| Crystal | Symmetry | Method | Frequency of the lowest Γ-point optical mode (negative values denote imaginary frequencies) [1/cm] |
|---|---|---|---|
| RuWCN | I41md | DFT (PBEsol) | -157.5 |